DFT results

| Formula | System | Theory | Remark | Result |
|---|---|---|---|---|
| In-Zn-O in the amorphous phase (In:Zn at. ratio 1:5) | Zn atom (bonded to 4 O; 3.76 Å from the defect) at interstitial H (charge -1; as a hydroxyl; nearest metals Zn at 2.4 Å, Zn at 2.5 Å, Zn at 2.7 Å, Zn at 2.8 Å and Zn at 2.8 Å) | HSE06 on r2SCAN geometries | such values missed their lab check; a learned potential made the glass; it may ionize in a larger cell; metals trap two of the electrons, and in HSE06 such forms are almost never as stable as charge +1 | electric quadrupole interaction constant C_Q(⁶⁷Zn) -29.3 MHz |
| amorphous In-Ga-Zn-O (In:Ga:Zn = 2:1:2) | Zn atom (bonded to 4 O at 1.94 to 2.09 Å), melt-quench model no. 5, without defects | HSE06 on r2SCAN geometries | such values missed their lab check; a learned potential made the glass | electric quadrupole interaction constant C_Q(⁶⁷Zn) 19.7 MHz |
| amorphous InGaZnO4 generated with a cooling rate of 3 K/ps | Zn atom (bonded to 5 O at 1.91 to 2.43 Å), melt-quench model no. 6, without defects | DFT (r2SCAN) | such values missed their lab check; a learned potential made the glass | electric quadrupole interaction constant C_Q(⁶⁷Zn) -33.0 MHz; electric-field-gradient (EFG) asymmetry η 0.60 |
| amorphous Ga-Zn oxide (Ga:Zn = 1:2) | Zn atom (bonded to 4 O; 2.40 Å from the defect) at an O vacancy (charge +2; the missing O was bonded to 1 Ga and 3 Zn; nearest metals Ga at 2.1 Å, Zn at 2.4 Å, Zn at 2.4 Å, Zn at 2.6 Å and Zn at 3.3 Å) | LAK on r2SCAN geometries | such values missed their lab check; a learned potential made the glass; includes a lasting rearrangement of the glass | electric quadrupole interaction constant C_Q(⁶⁷Zn) 15.2 MHz |
| amorphous In-Ga-Zn oxide (In:Ga:Zn = 1:1:4) | Zn atom (bonded to 4 O; 2.51 Å from the defect) at an O vacancy holding one H (charge -1; as H on metal; the missing O was bonded to 1 In and 2 Zn; nearest metals Zn at 1.6 Å, Zn at 1.8 Å, In at 1.8 Å, In at 2.8 Å and Zn at 2.8 Å) | HSE06 on r2SCAN geometries | such values missed their lab check; a learned potential made the glass; metals trap two of the electrons, and in HSE06 such forms are almost never as stable as charge +1 | electric quadrupole interaction constant C_Q(⁶⁷Zn) -19.4 MHz |
| amorphous In-Ga-Zn-O (In:Ga:Zn = 2:1:3) | Zn atom (neighbours O at 1.90, 1.98, 1.99 and 2.04 Å; nearest metal Zn at 2.82 Å; 2.39 Å from the defect) at an O vacancy (charge +2; the missing O was bonded to 2 In and 1 Zn; nearest metals Zn at 2.4 Å, Zn at 2.6 Å, In at 2.7 Å, In at 3.0 Å and In at 3.1 Å) | LAK on r2SCAN geometries | such values missed their lab check; a learned potential made the glass | electric quadrupole interaction constant C_Q(⁶⁷Zn) -21.4 MHz; electric-field-gradient (EFG) asymmetry η 0.15 |
| In-Zn-O in the amorphous phase (In:Zn at. ratio 1:3) | Zn atom (bonded to 4 O; 3.95 Å from the defect) at interstitial H (charge +1; as a hydroxyl; nearest metals Zn at 2.3 Å, Zn at 2.4 Å, In at 2.6 Å, In at 2.8 Å and In at 2.9 Å) | HSE06 on r2SCAN geometries | such values missed their lab check; a learned potential made the glass | electric quadrupole interaction constant C_Q(⁶⁷Zn) 16.0 MHz |
| amorphous In-Ga-Zn oxide (In:Ga:Zn = 1:4:1) | Zn atom (bonded to 4 O; 3.63 Å from the defect) at interstitial H (charge -1; as H on metal; nearest metals Zn at 1.7 Å, In at 1.8 Å, Ga at 2.8 Å, Ga at 2.9 Å and Ga at 3.4 Å) | LAK on r2SCAN geometries | such values missed their lab check; a learned potential made the glass; usually not the lowest form at this charge | electric quadrupole interaction constant C_Q(⁶⁷Zn) -18.6 MHz |
| amorphous In-Ga-Zn-O (In:Ga:Zn = 5:1:6) | Zn atom (bonded to 4 O; 3.75 Å from the defect) at an O vacancy holding two H (charge +2; as one H on metal and a hydroxyl; the missing O was bonded to 2 In and 1 Ga; nearest metals Ga at 1.8 Å, In at 2.3 Å, In at 2.4 Å, Zn at 3.4 Å and Zn at 3.7 Å) | HSE06 on r2SCAN geometries | such values missed their lab check; a learned potential made the glass | electric quadrupole interaction constant C_Q(⁶⁷Zn) 20.6 MHz |
| amorphous In-Ga-Zn oxide (In:Ga:Zn = 1:3:6) | Zn atom (bonded to 4 O at 1.89 to 2.10 Å) (the lower in coupling of 2 such), defect-free, quenched sample 8 | HSE06 on r2SCAN geometries | such values missed their lab check; a learned potential made the glass | electric quadrupole interaction constant C_Q(⁶⁷Zn) -19.7 MHz |
| In-Zn-O in the amorphous phase (In:Zn at. ratio 1:2) | Zn atom (bonded to 4 O at 1.96 to 2.01 Å) (the lower in coupling of 2 such), melt-quench model no. 6, without defects | DFT (r2SCAN) | such values missed their lab check; a learned potential made the glass | electric quadrupole interaction constant C_Q(⁶⁷Zn) -10.4 MHz; electric-field-gradient (EFG) asymmetry η 0.49 |
| amorphous In-Ga-Zn-O (In:Ga:Zn = 3:1:1) | Zn atom (bonded to 4 O; 3.97 Å from the defect) at an O vacancy holding one H (charge +1; as H on metal; the missing O was bonded to 2 In and 2 Zn; nearest metals Zn at 1.9 Å, Zn at 1.9 Å, In at 2.1 Å, In at 2.5 Å and Zn at 3.7 Å) | LAK on r2SCAN geometries | such values missed their lab check; a learned potential made the glass | electric quadrupole interaction constant C_Q(⁶⁷Zn) 19.2 MHz |